Simulation summary

Q: What does transition-state theory on optB88-vdW//r2SCAN+rVV10 give for the reaction aniline → NHPh* + H* (by N-H scission) on Ru(0001)-(1×1)-H with H in fcc sites (10 Pa gas pressure, 1.01 nm² cell) (remark: r2SCAN+rVV10 missed its lab check on sticking probabilities; assumes that the H is carried off)?
A: The log10 of the net rate per site in s⁻¹, ignoring competing reactions (150 °C) is -13.7, the log10 of the net rate per site in s⁻¹, ignoring competing reactions (250 °C) is -11.1, the log10 of the net rate per site in s⁻¹, ignoring competing reactions (350 °C) is -9.4 and the log10 of the net rate per site in s⁻¹, ignoring competing reactions (450 °C) is -8.1.

Q: What does transition-state theory on optB88-vdW//r2SCAN+rVV10 give for the reaction [C2H5O]* + MoOCl4 → Cl* + [C2H5O]MoOCl3 at a full inhibitor layer of ethanol (bound by EtOH + OH* → C2H5O* + H2O; 3.4 per nm²), less one molecule per cell, on amorphous SiO₂ with 4.1 OH per 100 Å² of surface (10 Pa gas pressure, 1.45 nm² cell) (remark: not checked against measurements; one patch of a glass that a learned potential made; the slab has a lower form; with estimated vibrations)?
A: The log10 of the net rate per site in s⁻¹, ignoring competing reactions (250 °C) is -4.0, the log10 of the net rate per site in s⁻¹, ignoring competing reactions (400 °C) is -3.4 and the log10 of the net rate per site in s⁻¹, ignoring competing reactions (550 °C) is -3.0.

Task: estimate the transition-state theory on rev-vdW-DF2//r2SCAN+rVV10 result for the reaction Ru(EtCp)2 → C14H17Ru* + H* (by C-H scission, on the surface's metal atoms; Ru(EtCp)2 = bis(ethylcyclopentadienyl)ruthenium) at a full inhibitor layer of acetic acid (bound by AcOH → C2H3O2* + ½ H2; 5.6 per nm²), less one molecule per cell, on clean TiN(100) surface (10 Pa gas pressure, 1.78 nm² cell) (remark: not checked against measurements; assumes that the H is carried off; its electronic state is in doubt; no saddle was found; other bonds change too; the products lie above the transition state; with estimated vibrations).
Answer: log10 of the net rate per site in s⁻¹, ignoring competing reactions (150 °C) -8.6, log10 of the net rate per site in s⁻¹, ignoring competing reactions (250 °C) -7.2 and log10 of the net rate per site in s⁻¹, ignoring competing reactions (350 °C) -6.1

Task: estimate the transition-state theory on ωB97M-V//r2SCAN+rVV10 result for the reaction O-[C4H12NSi]* + Hf(MeCp)2Me(OMe) → O-Hf(MeCp)2(OMe)* + [C4H12NSi]Me (Hf(MeCp)2Me(OMe) = methoxo(methyl)bis(methylcyclopentadienyl)hafnium) at a full inhibitor layer of bis(dimethylamino)dimethylsilane (bound by SiMe2(NMe2)2 + H* → SiC4H12N* + C2H7N; 1.7 per nm²), less one molecule per cell, on amorphous HfO2 with 6.7 OH per nm² (1.19 nm² cell, gas at 10 Pa) (remark: not checked against measurements; an unconfirmed saddle; one patch of a glass that a learned potential made; other bonds change too; with estimated vibrations).
Answer: log10 of the net rate per site in s⁻¹, ignoring competing reactions (150 °C) -25.5, log10 of the net rate per site in s⁻¹, ignoring competing reactions (250 °C) -19.6 and log10 of the net rate per site in s⁻¹, ignoring competing reactions (350 °C) -17.2